First-principles data

| Formula | Symmetry | Case | Theory | Remark | Result |
|---|---|---|---|---|---|
| m-hafnia | - | Li interstitial, overall spin moment 1 μB when the defect charge is 0, 0 μB when it is -1 | DD-r2SCAN | one charge is never the lowest (negative U); such values missed their lab check | vertical absorption energy for exciting an electron from the defect at charge -1 to the conduction band 1.52 eV |
| platinum–bismuth neutral-atom pair in isolation | - | lowest electronic state found, relative to the separated-atom limit | scalar-relativistic MP2 | not checked against measurements | interaction energy at a separation of 0.45 Å 8361.3 eV; interaction energy at a separation of 0.9 Å 635.3 eV; interaction energy at a separation of 1 Å 400.0 eV; interaction energy at a separation of 1.1 Å 256.2 eV |
| pristine RuAl(110) | - | surface Ru atom (bonded to 6 Al and 4 Ru, and to Cl of the adsorbate; 0.1 Å above the adsorbate-free surface's top heavy atom; one of 4 alike) beside intact adsorbed WCl6, at a coverage of 1.00/nm² | r2SCAN ΔSCF on r2SCAN+rVV10 geometries | its lab check passed, but had no case like this; its calibration, in a metal, may not carry over; at best metastable, as a reacted form is lower | Ru 3d5/2 core-electron binding energy (CEBE) from EF on a scale anchored to one measured line 278.58 eV |
| methylated amorphous SiO2 with 2.8 × 10¹⁴ Si-CH3/cm² and 1.4 × 10¹⁴ OH/cm² (SiOCH model) | - | reaction C2H3O2* + H* → AcOH at a full inhibitor layer of acetic acid (bound by AcOH + OH* → C2H3O2* + H2O; 0.7 per nm²), surface cell area 1.45 nm² | r2SCAN+rVV10 | one patch of a glass that a learned potential made; the saddle may be that of another motion; the slab may have a lower form | dTS(H–O) of the bond formed in the reaction 2.37 Å; dTS(O–Si) of the bond formed in the reaction 3.66 Å; dTS(O–H) of the bond cleaved in the reaction 0.96 Å; dTS(O–Si) of the bond cleaved in the reaction 2.04 Å; minimum possible magnitude of the transition state's imaginary frequency 164 cm-1; zero-point vibrational energy correction to the reaction barrier -0.03 eV |
| bcc W(110)/melt-quenched TiN/bcc W(110) junction with a TiN thickness of about 10 Å | - | mean over 3 small models, layers listed bottom up, close-packed rows aligned | DFT (r2SCAN) | this method missed its lab check; a learned potential made the glass; the film is partly ordered | W_sep,rigid at the weakest cut 4.88 J/m²; W_sep (relaxed) at the weakest rigid cut 3.17 J/m² |
| aqueous cleavage of the Si-C bond of Si(OH)3-CH2Cl (a cluster model of a low-k film, as made or after a plasma) by water | - | neat H₂O, associative path, 3 added explicit H₂O | ωB97M-V/C-PCM//B3LYP-D4 | this method missed its lab check; in ωB97M-V/SMD it lies below a neighboring minimum, so is no barrier from that side | ΔG of TS1 for Si-O bond formation at 25 °C with respect to the separate reactants 55.3 kJ mol⁻¹ |
| cobalt (Co) | P63/mmc | decohesion at a (0001) layer of silicon atoms substituting for cobalt, Si coverage 4.78 atoms nm⁻² or 1 per 4 primitive 1×1 cells of the plane, no net cell charge, cut through a 1.98 Å interlayer gap, Si embedded in the bulk before separation | DFT-PBEsol | - | QTAIM atomic charge q(Si) 0.37 e; d_min(Si-Co) 2.447 Å; μ(Si) 0.06 Bohr magnetons; dilation normal to the plane of the sheet 0.00 Å |
| amorphous InGaZnO4 quenched at 270 K/ps | - | Zn atom (bonded to 4 O; 3.02 Å from the defect) at interstitial H (charge -1; as a hydroxyl; nearest metals Ga at 2.3 Å, Ga at 2.6 Å, In at 2.9 Å, Ga at 2.9 Å and Zn at 3.0 Å) | DFT (r2SCAN) | not checked against measurements; a learned potential made the glass; metals trap two of the electrons, and in HSE06 such forms are almost never as stable as charge +1; includes a lasting rearrangement of the glass; without the cell's charged background, about 0.2 eV higher per unit of positive charge; with the core hole its sign may differ | initial-state Zn 1s core-level shift (CLS) from the mean Zn binding energy in the defect-free film -0.19 eV; Zn 1s BE shift (initial state only, same atom, defective minus pristine) -0.34 eV |
| GaN in the flat-layer P6_3/mmc-type hexagonal structure (planarity imposed), 16.7% of cation sites occupied by La | - | fully relaxed, single Ga40La8N48 SQS | r2SCAN+rVV10 | - | Bader charge of Ga (average) 1.63 e; Bader charge of La (average) 1.87 e; Bader charge of N (average) -1.67 e |
| otherwise H-covered Si(110) | - | reaction Si2H6(g) → Si2H5* + H* (dissociative adsorption) at two bonded surface atoms (bare Ge and bare Ge), 1.25 nm² cell | r2SCAN+rVV10 | - | d_Si-Ge (new bond, final state) 2.40 Å; d_H-Ge (new bond, final state) 1.54 Å |
| glassy Si3N4 | - | one He atom, most stable site in a single supercell, center 2.38 Å from the nearest unperturbed host atom, shortest guest–host distance d(He–N) = 2.43 Å | PBE0-D3(BJ) on r2SCAN+rVV10 geometries | not checked against measurements; a learned potential made the glass | incorporation energy relative to the isolated gas species (negative if bound) 0.27 eV |
| aqueous oxidation of the Si-Si bond of SiH(SiH3)2-SiH3 (a cluster model of silicon) by H2O2 with F⁻ | - | microsolvated by 3 additional waters, 1 M etchant with its components preassociated, oxidation via a stepwise route | ωB97M-V/C-PCM//B3LYP-D4 | this method missed its lab check | Gibbs free energy of association of the separated reactants into the reactant complex at 25 °C 28.7 kJ mol⁻¹; Gibbs energy change on forming the intermediate (bond not yet broken) from the isolated reactants at 25 °C 69.6 kJ mol⁻¹; ΔG‡ of TS2 for Si–O formation with Si–Si cleavage, O–O cleavage and H transfer at 25 °C, measured from the separated reactants 104.9 kJ mol⁻¹; ΔGPC relative to isolated reactants (T = 25 °C) -455.3 kJ mol⁻¹ |
| the reaction CH2CHCCH2O* + O* → CHCHCCH2O* + OH* on Ru(10-15) | - | - | harmonic transition-state theory on optB88-vdW//rev-vdW-DF2 | the same calculation in rev-vdW-DF2 missed its lab check on barriers | common logarithm of the rate constant of the forward reaction in s⁻¹ per site, at 200 °C and unit coverages -1.6; common logarithm of the rate constant of the forward reaction in s⁻¹ per site, at 300 °C and unit coverages 0.9; common logarithm of the rate constant of the forward reaction in s⁻¹ per site, at 400 °C and unit coverages 2.7; log10 of the reverse rate coefficient in s⁻¹ per surface site at 300 °C, for unit coverages of the reacting species 0.9 |
| amorphous Ga-Zn-O with Ga:Zn = 1:5 | - | O atom (bonded to 1 Ga and 2 Zn; 3.83 Å from the defect) at an O vacancy holding two H (charge +2; as one H on metal and a hydroxyl; the missing O was bonded to 2 Ga and 1 Zn; nearest metals Ga at 1.4 Å, Zn at 1.9 Å, Ga at 2.3 Å, Zn at 3.6 Å and Zn at 3.6 Å) | LAK on r2SCAN geometries | such values missed their lab check; a learned potential made the glass; includes a lasting rearrangement of the glass | ¹⁷O quadrupole coupling constant (C_Q) 4.77 MHz |
| amorphous phase of In-Ga-Zn-O with 4:2:3 cation stoichiometry | - | O atom (bonded to 3 Ga at 1.86 to 1.94 Å), no defects, quench #3 | DFT (r2SCAN) | such values missed their lab check; a learned potential made the glass | ¹⁷O quadrupole coupling constant (C_Q) 4.38 MHz; asymmetry parameter η of the electric field gradient tensor 0.28 |
| amorphous phase of In-Ga-Zn-O with 1:1:2 cation stoichiometry | - | O atom (bonded to 1 In, 1 Ga and 2 Zn; 2.39 Å from the defect) at an O vacancy holding one H (charge -1; as H on metal; the missing O was bonded to 1 In, 1 Ga and 2 Zn; nearest metals In at 1.7 Å, In at 2.1 Å, Zn at 2.2 Å, Ga at 2.7 Å and Zn at 3.2 Å) | HSE06 on r2SCAN geometries | such values missed their lab check; a learned potential made the glass; metals trap two of the electrons, and in HSE06 such forms are almost never as stable as charge +1; includes a lasting rearrangement of the glass | ¹⁷O quadrupole coupling constant (C_Q) 3.33 MHz |
| bare Pt(111) | - | reaction Ru(tmm)(CO)3 → Ru(tmm)(CO)2* + CO* (Ru(tmm)(CO)3 = tricarbonyl(trimethylenemethane)ruthenium) at a full inhibitor layer of ethanol (bound by EtOH → C2H5O* + ½ H2; 4.2 per nm²), 1.67 nm² cell | r2SCAN+rVV10 | the reference layer relaxed to a lower form | r‡(Ru–C) for the reacting atoms 2.61 Å; r‡(Ru–Pt) for the reacting atoms 2.62 Å; r‡(C–Pt) for the reacting atoms 1.86 Å |
| oxidation of the Ge-H bond in the SiGe cluster model GeH(SiH3)F-H by aqueous peracetic acid | - | microsolvated by 3 additional H2O, c(etchant) = 1 mol/L, oxidation in multiple steps | ωB97M-V/SMD//B3LYP-D4 | this method missed its lab check; probably too high, as this functional overestimates saddles with a long O-O bond | electronic energy of the second transition state relative to the separated reactants (Ge-O forms, H-O forms, Ge-H breaks and O-O breaks) 84.8 kJ/mol |
| propane adsorbed on hydroxylated α-Al2O3(0001), with 15.3 bridging OH per nm² | - | molecularly adsorbed at 0.73 per nm² | HSE06-D3//r2SCAN+rVV10 | not checked against measurements | electronic adsorption energy ΔE_ads, exothermic negative -0.38 eV |
| CCHCHCO* + O* -> CCCHCO* + OH* on W (110) | - | - | rev-vdW-DF2 | the barrier may be too low, as DFT didn't follow the whole path | dTS(C-H), breaking bond 2.03 Å; H-O bond length in the transition state (forming bond) 1.02 Å; magnitude of the imaginary vibrational wavenumber at the saddle point, slab kept rigid 115 cm-1; net adsorbate charge at the transition state from Bader analysis -2.90 e; ZPE correction to the forward barrier -0.10 eV |
| one HF molecule on free-standing monolayer h-BN with a ten-atom hole (two fused rings) whose 8 rim atoms each carry one H | - | the relaxed defect's two sides differ, and one is called the upper | r2SCAN+rVV10 | - | ZPE correction to the energy of the transition state for passing through, relative to the free gas 0.033 eV |
| the gas-phase reaction Al(MeCp)Cl2 → AlCl2 + MeCp | - | - | a collision-limit estimate on r2SCAN-D4//PBE0-D3(BJ) with Lindemann falloff | not checked against measurements | upper bound on the rate constant as log10(k/s⁻¹), 300 °C, 100 Pa N2 -8.6 |
| reaction Rh(acac)3(g) + 3/2 Al(CH3)3(g) → Rh(s) + 3/2 Al(acac)(CH3)2(g) + 3/2 Hacac(g) + 3/4 C2H4(g) | - | Hacac: acetylacetone (enol), acac: acetylacetonate | RPBE//rev-vdW-DF2 | this method missed its lab check, putting depositions too far uphill | reaction energy without zero-point or thermal corrections -3.13 eV; ΔG_rxn (200 °C, each gas at 1 bar) -4.09 eV; ΔG_rxn (300 °C, each gas at 1 bar) -4.28 eV; ΔG_rxn (400 °C, each gas at 1 bar) -4.47 eV |
| Heusler Pd2ScAl | - | - | RPBE | not checked against measurements; the lattice has imaginary phonons at 295 K in one or more functionals | squared intraband plasma frequency in energy units, ħ²ω_p² 32.0 eV² |